Simulation summary

crystal; space group; functional; volume [Å^3/atom]
trigonal Zn4Ge4Te3Se; P3m1, #156; GGA-PBEsol; 21.2